hexagonal Hf$_2$ScN (P6$_3$/mmc) was studied in LDA (VWN), where its calculated bandgap equals 0.00 eV. trigonal Ga$_6$NAs$_5$ (P3m1) was studied in hybrid DFT (HSE06), where its calculated bandgap equals 0.00 eV.